DFT results

When rhombohedral Lu-Sc-Fe-Co compound LuSc3FeCo3 (R-3m, rhombohedral) is calculated with r2SCAN, the ρ_calc is 6.86 g cm⁻³, the energy relative to competing phases is 109 meV/atom, the E_coh per atom is 4.55 eV atom⁻¹ and the electronic density of states at the Fermi level N(EF) is 0.73 per eV per atom.
We ran r2SCAN on CsBH4S4 (I-4) and found that its ρ_calc is 2.37 g cm⁻³, its energy relative to competing phases is -28 meV/atom and its E_coh per atom is 3.35 eV atom⁻¹.
When monoclinic Al2HgPoTe3 (Cm, monoclinic) is calculated with HSE06, the theoretical minimum direct band gap is 1.97 eV.
When monoclinic H2MgO4V (Cc, monoclinic) is calculated with r2SCAN+D3, the magnetic moment is 0.12 μ_B/atom.
When CuCdF4 (I4/mcm) is calculated with PBE, the enthalpy of formation is -1.85 eV atom⁻¹.
When orthorhombic PbLuAgF6 (lead lutetium silver fluoride) (Imm2, orthorhombic) is calculated with HSE06, the theoretical VBM–CBM gap is 5.15 eV.
We ran r2SCAN+U on orthorhombic CsFeO2 (cesium iron oxide) (Immm, orthorhombic) and found that its volume per atom is 21.3 Å^3/atom.
When hexagonal Zr-Fe-Zn compound Zr2Fe3Zn (P6_3/mmc, hexagonal) is calculated with r2SCAN, the maximum local moment m_max is 2.46 Bohr magnetons, the spontaneous magnetization is 0.00 T, the absolute spin polarisation at the Fermi level is 0.0 % and the energy gain of the FM state over the most stable alternative spin configuration is -62 meV per magnetic atom.
When orthorhombic Ca2GeO4 (Cmce, orthorhombic) is calculated with r2SCAN, the ρ_calc is 4.42 g cm⁻³, the energy relative to competing phases is 95 meV/atom and the E_coh per atom is 5.48 eV atom⁻¹. In the lab, Ca2GeO4 (γ, olivine type, Pnma) shows a density of 3.53 g/cm³.
We ran QSGW with the vertex on rhombohedral Br3GeRb (R3m, rhombohedral) and found that its vertex-corrected QSGW band gap is 2.08 eV and its vertex-corrected QSGW direct band gap is 2.08 eV. As measured, Br3GeRb (perovskite) has a band gap of 2.74 eV.
When tetragonal GeLi2O5Ti (P4/nmm, tetragonal) is calculated with r2SCAN, the ρ_calc is 3.69 g cm⁻³, the energy relative to competing phases is 1 meV/atom and the E_coh per atom is 5.41 eV atom⁻¹.
When rhombohedral As2Mn5O12 (R-3, rhombohedral) is calculated with r2SCAN, the maximum local moment m_max is 4.17 Bohr magnetons, the spontaneous magnetization is 0.00 T and the energy gain of the FM state over the most stable alternative spin configuration is -69 meV per magnetic atom.
We ran r2SCAN+rVV10 on rhombohedral Tl3BiS3 (thallium bismuth sulfide) (R3m, rhombohedral) and found that its ρ_calc is 7.81 g cm⁻³, its energy relative to competing phases is 54 meV/atom and its E_coh per atom is 3.11 eV atom⁻¹.
When orthorhombic MgNiPt2O6 (magnesium nickel platinum oxide) (Cmmm, orthorhombic) is calculated with r2SCAN+U, the ρ_calc is 8.93 g cm⁻³ and the energy relative to competing phases is 12 meV/atom.
When orthorhombic Ni2SnGe (nickel tin germanide) (Pmmn, orthorhombic) is calculated with r2SCAN, the ρ_calc is 8.37 g cm⁻³, the E_coh per atom is 4.33 eV atom⁻¹ and the electronic density of states at the Fermi level N(EF) is 0.47 per eV per atom.
When tetragonal Mn2Co5P (manganese cobalt phosphide) (P4/mmm, tetragonal) is calculated with r2SCAN, the maximum local moment m_max is 3.33 Bohr magnetons, the spontaneous magnetization is 1.95 T, the absolute spin polarisation at the Fermi level is 10 % and the energy gain of the FM state over the most stable alternative spin configuration is 141 meV per magnetic atom.